Calculated properties

Nd2PdO4 (neodymium palladium oxide) (I4/mmm, tetragonal) by SevenNet-0 (machine-learned potential) => cell volume per atom 14.5 Å^3/atom
Ga2AlInAs3Sb (Pmm2, orthorhombic), under biaxial strain of -4.5% in the (010) plane by MACE-MPA-0 (machine-learned potential) => strain energy 34.08 meV atom⁻¹, mean biaxial stress (tension positive) -4.541 GPa
In3PSb2 (I-4m2, tetragonal), under biaxial strain of +0.5% in the (001) plane by DFT-PBE => cell volume per atom 33.1 Å^3/atom
LaLuAl2O6 (lanthanum lutetium aluminum oxide) (P-3m1, trigonal), at a pressure of 9 GPa by DFT-r2SCAN => electron effective mass 0.41 m_0
CsLaAl2As2 (Pm) by DFT-PBEsol (remark: doubtful: it includes the strain energy of another functional's geometry) => E_f -0.45 eV atom⁻¹
Pb3In2O5F2 (I4/mmm, tetragonal) by DFT-PBEsol => hole conductivity effective mass (directional harmonic mean) 0.762 m_0
ZrTiNi2Si4 (zirconium titanium nickel silicide) (Pm, monoclinic), under biaxial strain of +1.5% in the (010) plane by rSCAN => DOS within ~0.2 eV of E_F 0.304 states/eV per atom
epsilon-iron monosilicide (P213, cubic), -4.5% [111] uniaxial strain by SevenNet-0 (machine-learned potential) => strain energy 13.38 meV atom⁻¹, stress along the uniaxial loading direction (positive for tension) -8.659 GPa